r²SCAN+rVV10 shifted to the HSE06 gap predicts that RbK5O3 (space group C2/m) has a long-wavelength limit of the optical refractive index n_∞ of 1.72, an electronic part of the relative permittivity (ε_el) of 2.97, a refractive index at a wavelength of 589 nm of 1.98, a zero-frequency electronic birefringence Δn(0) of 0.081, a birefringence at 589 nm of 0.233 and an E_onset (direct absorption, α = 1/μm) of 2.02 eV. r²SCAN+rVV10 shifted to the HSE06 gap predicts that orthorhombic lithium indium selenide has a long-wavelength limit of the optical refractive index n_∞ of 2.33, an electronic part of the relative permittivity (ε_el) of 5.41, a refractive index at a wavelength of 589 nm of 2.49, a zero-frequency electronic birefringence Δn(0) of 0.016, a birefringence at 589 nm of 0.020 and an E_onset (direct absorption, α = 1/μm) of 2.70 eV. When it is measured, the refractive index is 2.3486 (single crystal, at 1000 nm, greatest principal value, as-grown crystal, n_Z). r²SCAN shifted to the HSE06 gap gives La5Si2BO13 (space group Pm) a long-wavelength limit of the optical refractive index n_∞ of 1.87, an electronic part of the relative permittivity (ε_el) of 3.51, a refractive index at a wavelength of 589 nm of 1.90, a zero-frequency electronic birefringence Δn(0) of 0.009, a birefringence at 589 nm of 0.009 and an Abbe's number of 51. r²SCAN+rVV10 shifted to the HSE06 gap gives orthorhombic Bi5O7I a long-wavelength limit of the optical refractive index n_∞ of 2.34, an electronic part of the relative permittivity (ε_el) of 5.46, a refractive index at a wavelength of 589 nm of 2.44, a zero-frequency electronic birefringence Δn(0) of 0.043, a birefringence at 589 nm of 0.056 and an Abbe's number of 17.